Calculations on a Ga atom (bonded to 4 O; 2.91 Å from the defect) at interstitial H (charge +1; as a hydroxyl; nearest metals Ga at 2.4 Å, Ga at 2.6 Å, In at 2.7 Å, In at 2.8 Å and Ga at 2.9 Å) in amorphous InGaZnO₄ generated with a cooling rate of 270 K/ps with LAK on r2SCAN geometries (remark: such values missed their lab check; a learned potential made the glass) yield a quadrupole coupling C_Q of ⁷¹Ga of 29.6 MHz.

With r2SCAN, we obtain for a Ga atom (bonded to 5 O; to 4 O without the defect; 3.86 Å from the defect) at an O vacancy holding one H (charge +1; as H on metal; the missing O was bonded to 3 Ga; nearest metals Ga at 1.7 Å, Ga at 2.7 Å, Zn at 3.2 Å, Ga at 3.3 Å and Zn at 3.5 Å) in amorphous In-Ga-Zn-O (In:Ga:Zn = 1:2:1) (remark: such values missed their lab check; a learned potential made the glass) a quadrupole coupling C_Q of ⁷¹Ga of 13.7 MHz and a field-gradient asymmetry η of 0.88.

With r2SCAN, we obtain for a Ga atom (bonded to 5 O at 1.90 to 1.97 Å) in Ga₂O₃ in the amorphous phase (defect-free, melt-quenched sample 4) (remark: such values missed their lab check; a learned potential made the glass) a quadrupole coupling C_Q of ⁷¹Ga of -14.6 MHz and a field-gradient asymmetry η of 0.89.

With HSE06 on r2SCAN geometries, we obtain for a Ga atom (bonded to 4 O; 2.72 Å from the defect) at interstitial H (charge -1; as a hydroxyl; nearest metals Ga at 2.5 Å, In at 2.6 Å, Ga at 2.7 Å, Ga at 3.0 Å and Ga at 3.1 Å) in In-Ga-O in the amorphous phase (In:Ga at. ratio 1:5) (remark: such values missed their lab check; a learned potential made the glass; metals trap two of the electrons, and in HSE06 such forms are almost never as stable as charge +1) a quadrupole coupling C_Q of ⁷¹Ga of 12.4 MHz.